formula & space group & case & theory & remark & result \\
\hline
CaMnAsH & P4/nmm & (100) surface, 5.7 Å film & HSE06 & - & net magnetization 0.94 μB per atom \\
tetragonal Pd₃ZnIn₂ (101) & P4/mmm & film thickness 12.0 Å & HSE06 & - & WF 4.22 eV \\
monoclinic VMoO₅ (vanadyl molybdate) & Cm & selenium substitutional on oxygen (Se_{O}) (next to 1 Mo), substitution level 1/20 & r2SCAN & - & substitution energy E_sub 3.49 eV \\
ilmenite-type ZnSiO3 & R-3 & Ta substituting for Zn, 1 in 8 & PET-OMat-S (machine-learned potential) & - & substitution energy E_sub 2.49 eV \\
triclinic Pt₄Pd₅Ge₄ & P1̄ & neutral platinum-site vacancy (V_{Pt}), 26-atom supercell & HISS & - & mean density of states in a window of roughly ±0.4 eV centred on E_F 0.242 states/eV per atom \\
ZrNb2WN4 & P3m1 & - & PBEsol & - & formation energy -1.15 eV per atom \\
monoclinic Pt₂SSe₃ & Pm & - & r²SCAN+D3(BJ) & doubtful: the gap is so narrow that the bands may be crossed or inverted & computed direct band gap 0.467 eV \\
tetragonal HfNbTi₃C₅ & I4mm & neutral titanium-site vacancy (V_{Ti}) (site 2 of 3), 50-atom supercell & r²SCAN-L & - & mean density of states in a window of roughly ±0.4 eV centred on E_F 0.245 states/eV per atom \\
elpasolite cesium sodium lanthanum chloride & - & tellurium substitutional on chlorine (Te_{Cl}), substitution level 1/18 & r2SCAN & - & net spin magnetisation per cell 1 Bohr magnetons; maximum local spin moment 0.467 Bohr magnetons \\
IrAl3 & P63/mmc & Pb substituting for Al (3-fold site), 16.7% Pb & r2SCAN & - & mean density of states in a window of roughly ±0.4 eV centred on E_F 0.277 states/eV per atom \\
tetragonal Sc₂Ge & P4/nmm & bismuth substitutional on germanium (Bi_{Ge}), substitution level 1/8 & r2SCAN & - & substitution energy E_sub 0.36 eV \\
SrCuSF & P4/nmm & As substituting for S, 1 in 8 & WC & doubtful & net spin magnetisation per cell 0.217 Bohr magnetons; maximum local spin moment 0.052 Bohr magnetons \\
tetragonal Ag₂CdGeS₄ & I4̄2m & neutral silver-site vacancy (V_{Ag}), vs. pure elements, 32 atoms/cell & HSE06 & doubtful: it includes the strain energy of another functional's geometry & defect formation energy 1.58 eV \\
D022 VPt₃ & - & arsenic substitutional on platinum (As_{Pt}) (site 2 of 2), substitution level 1/24 & PBEsol & - & substitution energy E_sub 1.01 eV \\
orthorhombic Sn₃Ge₅ & Pmm2 & aluminum substitutional on tin (Al_{Sn}) (site 1 of 3), substitution level 1/12 & PBEsol & - & substitution energy E_sub 0.01 eV \\
tetragonal Ti₂Al₃ & I4/mmm & - & PBEsol & - & lowest zone-center optical phonon frequency (negative if imaginary) 97.43 cm^-1 \\